DFT results

Formula, Space group, System, measured, Functional, Remark, Result
calcium thiosilicate, Fddd, "point defect Na_Ca, 1 of 8 replaced", -, HSE06, -, calculated largest gap near E_F 2.967 eV; calculated energy gap between occupied and unoccupied states 0.792 eV; maximum spin magnetic moment on a single atom 0.277 μB
In3N2P, R3, "point defect Al_In (site 3 of 4), 1 of 12 replaced", -, HSE06, -, calculated largest gap near E_F 0.373 eV; calculated energy gap between occupied and unoccupied states 0.373 eV
Na2CdBr4, Cmmm, "point defect Pb_Na, 1 of 8 replaced", -, HSE06, -, calculated largest gap near E_F 3.845 eV; calculated energy gap between occupied and unoccupied states 0.000 eV
PbGe2Br6, R-3m, "neutral point defect Vac_Ge, 36-atom simulation cell", -, HSE06, "doubtful: the moment doesn't fit the electron count, so bands are partly filled on this k-mesh", calculated largest gap near E_F 2.164 eV; calculated energy gap between occupied and unoccupied states 0.000 eV; total magnetization of the cell 1 μB; maximum spin magnetic moment on a single atom 0.088 μB
zinc silicate-V, Imma, -, "Zn2SiO4 (willemite, R-3): band gap 5.4 eV", RS-DDH+SOC, -, calculated largest gap near E_F 5.183 eV; calculated energy gap between occupied and unoccupied states 5.183 eV
potassium cadmium trichloride, Imma, -, -, r²SCAN, -, calculated largest gap near E_F 3.061 eV; calculated energy gap between occupied and unoccupied states 3.061 eV
CsRbPdS2, Imm2, -, -, DD-r2SCANH, -, calculated largest gap near E_F 2.680 eV; calculated energy gap between occupied and unoccupied states 2.680 eV
y-yttrium pyrosilicate, -, "point defect Bi_Si (site 1 of 2), 1 of 8 replaced", -, HISS, -, calculated largest gap near E_F 3.591 eV; calculated energy gap between occupied and unoccupied states 2.419 eV; total magnetization of the cell 1 μB; maximum spin magnetic moment on a single atom 0.241 μB
CsRbK2Cl4, P2/m, -, -, HSE06, -, calculated largest gap near E_F 6.235 eV; calculated energy gap between occupied and unoccupied states 6.235 eV
Rb2AuBi, Cmcm, "Pt substituting for Au, 1 in 8", -, PBE0, doubtful, calculated largest gap near E_F 1.181 eV
PbN3Cl, P21/m, -, -, HSE06, -, calculated largest gap near E_F 3.884 eV; calculated energy gap between occupied and unoccupied states 3.884 eV
Ag2B2MnO6, R-3, -, -, vdW-DF-cx, -, calculated largest gap near E_F 1.311 eV; calculated energy gap between occupied and unoccupied states 1.311 eV
Al6AsSb5, Cm, "neutral point defect As_Al (site 5 of 6), 48-atom simulation cell", -, TASK, -, calculated largest gap near E_F 1.383 eV; calculated energy gap between occupied and unoccupied states 1.383 eV
half-Heusler NbCoGe, -, "neutral point defect Co_i, 48-atom simulation cell", -, HSE06, "doubtful: the moment doesn't fit the electron count, so bands are partly filled on this k-mesh", calculated largest gap near E_F 1.186 eV; calculated energy gap between occupied and unoccupied states 0.000 eV; total magnetization of the cell 2.25 μB; maximum spin magnetic moment on a single atom 1.720 μB
Zn4Se3Te, Amm2, "neutral point defect Vac_Se (site 2 of 2), 32-atom simulation cell", -, LDA, -, calculated largest gap near E_F 1.139 eV; calculated energy gap between occupied and unoccupied states 1.139 eV
ScGa2Al3N6, P3m1, -, -, M11-L, -, calculated largest gap near E_F 3.109 eV; calculated energy gap between occupied and unoccupied states 3.109 eV
Cs2SrMgBi2, P-4m2, "neutral point defect Cu_i, 24-atom simulation cell", -, WC, -, calculated largest gap near E_F 0.481 eV; calculated energy gap between occupied and unoccupied states 0.000 eV
CaV2O6, C2/m, "W substituting for V, 1 in 6", -, DD-PBE0, -, calculated largest gap near E_F 3.267 eV; calculated energy gap between occupied and unoccupied states 1.573 eV; total magnetization of the cell 1 μB; maximum spin magnetic moment on a single atom 0.421 μB
strontium peroxide, Cmcm, -, -, HSE06, -, calculated largest gap near E_F 4.446 eV; calculated energy gap between occupied and unoccupied states 4.446 eV
Ga5P3Se3, Pm, "point defect Cl_Se (3-fold site), 1 of 9 replaced", -, r2SCAN+D3(BJ), -, calculated largest gap near E_F 1.001 eV; calculated energy gap between occupied and unoccupied states 0.000 eV
AsSeCl, -, "neutral point defect Se_Cl in a sheet, 36-atom simulation cell", -, LDA, -, calculated largest gap near E_F 1.160 eV; calculated energy gap between occupied and unoccupied states 0.000 eV
B1 silver bromide, -, "point defect Cl_Br, 1 of 16 replaced", "undoped AgBr (rock-salt, Fm-3m): band gap 2.7 eV", AM05, -, calculated largest gap near E_F 0.589 eV; calculated energy gap between occupied and unoccupied states 0.589 eV
KAlS2, C2, -, -, B1WC, -, calculated largest gap near E_F 4.537 eV; calculated energy gap between occupied and unoccupied states 4.537 eV
Cd5ZnS3Se3, R3, "neutral point defect Vac_Cd (site 1 of 3), 24-atom simulation cell", -, DD-PBE0, "doubtful: the moment doesn't fit the electron count, so bands are partly filled on this k-mesh", calculated largest gap near E_F 1.153 eV; calculated energy gap between occupied and unoccupied states 0.000 eV; total magnetization of the cell 1 μB; maximum spin magnetic moment on a single atom 0.175 μB